DFT results

ScNbSe4 (space group P-6m2), +2.4% biaxial strain in the (0001) plane, other dimensions held
functional: optB86b-vdW
mean density of states in a window of roughly ±0.2 eV centred on E$_F$: 1.148 states/eV per atom

PbGe$_3$ (space group P3m1, #156)
functional: DFT (PBEsol)
mean density of states in a window of roughly ±0.2 eV centred on E$_F$: 0.162 states/eV per atom

TiSSe, atomically thin sheet, uniaxial strain ε$_{yy}$ = +2.4%, y in-plane and ⊥ shortest lattice vector
functional: DFT (PBEsol)
mean density of states in a window of roughly ±0.2 eV centred on E$_F$: 0.258 states/eV per atom
E$_{strained}$ − E$_{unstrained}$: 3.905 meV atom⁻¹
uniaxial membrane stress (negative in compression): 1.632 N/m

Ag (elemental silver)
functional: WC
remark: doubtful
mean density of states in a window of roughly ±0.2 eV centred on E$_F$: 0.264 states/eV per atom

ordered Ga$_{1.5}$Al$_{0.5}$NAs (space group P3m1, #156), P = 2.5 GPa
functional: DFT (PBE)
mean density of states in a window of roughly ±0.2 eV centred on E$_F$: 0.142 states/eV per atom

ordered Sn$_{0.1}$Ge$_{0.9}$ (space group R3m, #160)
functional: DFT-LDA
remark: doubtful
mean density of states in a window of roughly ±0.2 eV centred on E$_F$: 0.045 states/eV per atom

Zr$_2$SC MAX phase (space group P6$_3$/mmc, #194)
functional: DFT (PBEsol)
mean density of states in a window of roughly ±0.2 eV centred on E$_F$: 0.193 states/eV per atom

C16 Zr$_2$Ni (space group I4/mcm, #140), ε$_{biax}$ = +1.6% in the (001) plane
functional: WC+SOC
mean density of states in a window of roughly ±0.2 eV centred on E$_F$: 1.163 states/eV per atom

Co2AgCu (space group P-6m2)
functional: DFT (PBE)
remark: doubtful
mean density of states in a window of roughly ±0.2 eV centred on E$_F$: 0.989 states/eV per atom

CoRu (space group P6$_3$/mmc, #194)
functional: DFT-LDA
mean density of states in a window of roughly ±0.2 eV centred on E$_F$: 1.481 states/eV per atom
spin polarisation near the Fermi level: -12.44 %
highest spin moment of any atom: 1.084 μ_B

NiAs-type zirconium monotelluride
functional: DFT (PBEsol)
mean density of states in a window of roughly ±0.2 eV centred on E$_F$: 0.375 states/eV per atom

HfCo2PdSi4 (space group Pm)
functional: r2SCAN meta-GGA
mean density of states in a window of roughly ±0.2 eV centred on E$_F$: 0.392 states/eV per atom